Simulation summary

La at a Hf site in the (101) twin boundary of the monoclinic HfO2 polymorph, most stable site, charge -1, one solute atom per 0.82 nm²
functional: DFT (r2SCAN)
remark: no finite-size charge correction
smallest La-O spacing around the La solute: 2.28 Å
q_Bader of the La solute: 2.16 e
Voronoi atomic volume of segregated La: 12.6 Å^3

hydroxylated α-cristobalite SiO2(101) (single silanols, 4.9 OH/nm²), band of the Si-O stretch of OH bonded to Si (mixed with the motion of the slab's own bonds; the higher in wavenumber of 2 such; 2 modes per cell) at the reacting site after the step O-H* + HfCl4 → O-HfCl3* + HCl, in-plane cell area of 1.6 nm²
functional: r²SCAN+rVV10
remark: not checked against measurements; the product may have lower forms
absolute IR intensity A per cell (E-field perpendicular to the surface): 18 km/mol